DFT results

[PBE] TiSSe, ultrathin sheet: lattice constant a = 3.475 Å, height between the outermost atoms = 2.964 Å
[HSE06] Mg₆S₅Se (space group P3m1, #156), As_{Se}, 1 of 4 replaced (remark: doubtful): computed widest gap near the Fermi level = 2.115 eV, net spin moment of the cell = 1 μB, largest spin moment on one atom = 0.353 μB
[r2SCAN+rVV10] LaNi₂SnSi (space group I4mm, #107), In_{Si}, 1 of 5 replaced: substitution energy = 0.35 eV
[GFN1-xTB (tight binding)] CSi₃ (space group P4̄m2, #115): density of states within about 0.4 eV of the Fermi level = 0.112 states/eV per atom
[PBEsol] Ta₂N (110) (space group I4₁/amd, #141), film 4.6 angstroms in thickness: mean distance to the nearest neighbour = 2.019 Å, distance between the film's outermost nuclei = 3.098 Å, shortest distance between two atoms = 1.955 Å
[PBE] CdAs (space group Pbca), (001) surface, 12.3 Å film: mean distance to the nearest neighbour = 2.567 Å, distance between the film's outermost nuclei = 10.06 Å, shortest distance between two atoms = 2.483 Å
[MEAM (force field)] PtCu₂ (010) (space group P2₁/m, #11), film 6.7 angstroms in thickness: surface energy = 1.76 J/m2
[HSE06@PBE] PbCl2-type SrF₂: computed smallest direct gap = 9.496 eV
[PBE] Sn₃GeSi₂ (space group P3m1, #156), neutral V_{Ge}, 24-atom host supercell: mean outward shift of the defect site's first shell of neighbours = -0.446 Å, largest shift of a host atom = 0.774 Å
[r2SCAN+D3(BJ)] TaVMoO₈, ultrathin sheet (remark: doubtful): electron affinity = 7.45 eV
[PET-OMAD-S (machine-learned potential)] zinc-blende GaSb (space group F-43m), Sn substituting for Sb, 1 in 16: substitution energy = 0.62 eV
[PBE+D3(BJ)] K₂O (0001) (space group P3̄, #147), film 4.5 angstroms in thickness: electron affinity = 1.10 eV
[HSE06] CoZn₃O₄ (space group Pm, #6), Mg_{Zn} (site 3 of 3), 1 of 12 replaced: net spin moment of the cell = 0.000 μB, largest spin moment on one atom = 2.459 μB
[PBEsol+D3(BJ)] InAlO3 (space group C2/m), (001) surface, 11.7 Å film: ionization energy = 6.39 eV
[r2SCAN+D3(BJ)] AlSe (space group C2/m, #12), ultrathin sheet, 4-layer slab: ionization energy = 5.10 eV
[SevenNet-l3i5 (machine-learned potential)] Sn₂Ge₃Si₇ (space group Cm, #8): shear modulus (Hill average) = 32.70 GPa, Young's modulus (Hill average) = 83.76 GPa
[PBEsol] PbSiGe₂ (space group P4̄m2, #115), neutral Geᵢ, 32-site supercell, all Δμ = 0 relative to the elemental phases (remark: doubtful: the cells may differ in a second way, such as a distortion that only some of them made, so their differences needn't come from the stated change): defect formation energy = 1.32 eV
[LDA] Ca₄In₂N (space group I4₁/amd, #141), neutral V_{In}, 28-atom host supercell: density of states within about 0.4 eV of the Fermi level = 0.388 states/eV per atom
[PBE+D3(BJ)] SnPtS₄ (space group P3̄m1, #164), I_{S} (next to 3 Pt), 1 of 16 replaced (remark: doubtful: the moment doesn't fit the electron count, so bands are partly filled on this k-mesh): computed widest gap near the Fermi level = 0.459 eV, computed gap between filled and empty levels = 0.000 eV
[PBE] Ta2Nb3N5 (space group C2), (100) surface, 20.7 Å film: mean distance to the nearest neighbour = 2.188 Å, distance between the film's outermost nuclei = 19.61 Å, shortest distance between two atoms = 1.993 Å
[PBEsol] Li₂MgBi (space group P4/mmm, #123) (remark: doubtful: the cell and its end members may not have kept one structure): energy of mixing from LiBi and LiMg in the P4/mmm structure = -133.7 meV/atom
[PBEsol] Hf3ZrO8 (space group I-42m): computed widest gap near the Fermi level = 4.401 eV, computed gap between filled and empty levels = 4.401 eV
[MACE-MPA-0 (machine-learned potential)] Zn₂HfGeO₆ (space group R3, #146): bulk modulus = 165 GPa
[PET-OMat-S (machine-learned potential)] BeBr₂ (space group C2/c, #15), B_{Be}, 1 of 10 replaced (remark: doubtful: it includes the strain energy of another functional's geometry): substitution energy = 4.54 eV